Calculated properties

Within DFT (r2SCAN), Nb substituting for Mo (next to 4 Mo and 4 W) in WMo2 (space group C2/m) (1 in 24) is found to have a near-Fermi-level density of states (DOS, window half-width ≈ 0.4 eV) of 0.520 states/eV per atom.

Ba3SrHg2Bi4 (space group Cm, No. 8) was studied in MACE-MPA-0 (machine-learned potential), where its transverse sound velocity vt of the polycrystalline aggregate equals 1.185 km/s and its elastic-constant Debye temperature TD equals 115.2 K.

Within PBE0, LiCuAl10O16 (space group P2/m) is found to have a theoretical electronic gap between occupied and empty levels of 3.394 eV.

BaNi2As2 (space group C2/m) was studied in MACE-MPA-0 (machine-learned potential), where its heat of formation equals -0.7 eV per atom.

Within DFT (r2SCAN), a wurtzite HgTe(10-10) slab (space group P6_3mc, No. 186) (4.0 Å film) is found to have an average distance from each atom to its closest neighbor of 2.775 Å, a distance between the top and bottom atomic planes of the slab of 2.073 Å and a shortest interatomic distance of 2.775 Å.

Within DFT-PBEsol, a neutral Cd vacancy (site 2 of 2) in MgCd2ZnO4 (space group Pm, No. 6) (32-atom cell, from the pure elements) is found to have an energy of formation of 4.8 eV.

Within PET-OMAD-S (machine-learned potential), neutral Al on the vanadium site in Al3V3N8 (space group P-6, No. 174) (28-atom cell, from the pure elements) is found to have an energy of formation of 0.8 eV.

Neutral Se on the S site (site 1 of 3) in ordered CdS0.75Se0.25 (space group P3m1, No. 156) (32-atom cell, from the pure elements) was studied in DFT-PBEsol, where its energy of formation equals 0.2 eV.